At the r²SCAN level, C at the (10-12)[1-210] symmetric tilt grain boundary in hcp Ru (most stable site, one solute atom per 0.69 nm²) shows a distance between the carbon solute and its closest ruthenium neighbor of 1.99 Å, a Bader charge of the C solute of -0.86 e and a site volume of the C solute from Voronoi tessellation of 9.1 Å³.